Simulation summary

Crystal	Symmetry	System	Theory	Atomic volume [Å³/atom]
rhombohedral ordered PbS0.25Se0.5Te0.25	No. 160	at p = 3 GPa	r²SCAN+SOC	28.2
orthorhombic ordered Cs0.5Rb0.5Na2CuS2	No. 65	-	r²SCAN	27.4